DFT results

Q: What does r2SCAN+rVV10 give for Aea2 Si2CN4(100) on P42/mnm TiO2(100)?
A: The work of separation is 1.55 J/m², the shortest distance across is 1.66 Å and the interface dipole is 0.309 eV.

Q: What does r2SCAN+rVV10 give for Ni3Ge (100)/Ca (100)?
A: The work of separation is 2.61 J/m², the shortest distance across is 2.47 Å and the contact potential is 2.23 eV.

Task: estimate the r2SCAN+rVV10 result for Ni (111)/Ca2PI (0001) (remark: this method failed a lab check: work of separation).
Answer: work of separation 0.472 J/m²

Q: What does r2SCAN+rVV10 give for Bi2O2S (110)/ZnSb (001)?
A: The work of separation is 0.468 J/m², the shortest distance across is 1.97 Å and the interface dipole is -1.37 eV.

Q: What does r2SCAN+rVV10 give for CaCd2As2 (0001)/Cs2TeBr6 (111)?
A: The work of separation is 0.381 J/m², the shortest distance across is 3.03 Å and the interface dipole is 0.454 eV.

Task: estimate the r2SCAN+rVV10 result for Re (0001)/BiI3 (0001) (remark: this method failed a lab check: work of separation).
Answer: work of separation 0.941 J/m²

Q: What does r2SCAN+rVV10 give for the interface between Cu (001) and rock salt-type CaO (001) (remark: this method failed a lab check: a work of adhesion's change between two substrates)?
A: The work of separation is 0.830 J/m², the work of adhesion (at most twice the metal's surface energy) is 0.834 J/m² and the contact angle is 126 degrees.

Task: estimate the r2SCAN+rVV10 result for LuPO4 (110)/BaSb2O6 (11-20).
Answer: work of separation 1.16 J/m², shortest distance across 2.04 Å and interface dipole 1.46 eV

Task: estimate the r2SCAN+rVV10 result for hexagonal Si3N4 (11-20)/Ba2ZnN2 (110).
Answer: work of separation 1.56 J/m², shortest distance across 1.67 Å and interface dipole 2.28 eV

Q: What does r2SCAN+rVV10 give for Au (110)/CaGa2As2 (11-20) (remark: this method failed a lab check: work of separation)?
A: The work of separation is 1.66 J/m².

Task: estimate the r2SCAN+rVV10 result for Cr3C (011)/Hf (10-10), coincidence cell 2.
Answer: work of separation 5.05 J/m², shortest distance across 2.24 Å and contact potential 0.666 eV

Task: estimate the r2SCAN+rVV10 result for Na (110)/TiSb2 (101).
Answer: work of separation 1.09 J/m², shortest distance across 2.97 Å and contact potential -1.38 eV